Relaxed structures from a DFT study of the gas-phase ligand exchange RuOF4 + Zn(C2H5)2 → RuO(C2H5)F3 + Zn(C2H5)F

They can include metastable forms and fragments. Learned potentials proposed many of the starting structures.

The products' complex (4 C, 4 F, 10 H, 1 O, 1 Ru and 1 Zn atoms, singlet), relaxed in ωB97X-D3(BJ):
21
pbc="F F F"
Ru 0.558 1.889 0.505
F -1.304 1.68 -0.034
F -0.056 2.494 2.143
F 0 -0.032 0.996
F 0.831 0.782 -1.14
O 1.383 3.083 -0.156
Zn -0.924 -0.31 -0.774
C -1.983 -1.59 -1.799
H -2.201 -1.133 -2.78
H -1.348 -2.467 -2.011
C -3.286 -2.029 -1.116
H -3.097 -2.519 -0.147
H -3.954 -1.175 -0.918
H -3.853 -2.746 -1.736
C 2.141 1.139 1.653
H 1.626 0.658 2.49
H 2.614 2.073 1.99
C 3.032 0.23 0.85
H 3.86 -0.104 1.5
H 2.49 -0.66 0.505
H 3.47 0.738 -0.022
